Simulation summary

FePtO4 in Imm2, orthorhombic by PBEsol -> E_form -0.94 eV/atom
MnFe6Co in P4/mmm, +1.5% uniaxial strain along [001] by MEAM (force field) -> total energy per atom referenced to zero strain 1.054 meV atom⁻¹, stress along the uniaxial loading direction (positive for tension) 1.877 GPa
MoSi3C4 in Fmm2, orthorhombic, ordered variant in Amm2 by vdW-DF -> N(E) within ~0.4 eV of E_F 0.514 states/eV per atom
Li6Ba4TaNbN8 in C2, monoclinic by rMGGAC -> calculated bandgap energy 3.02 eV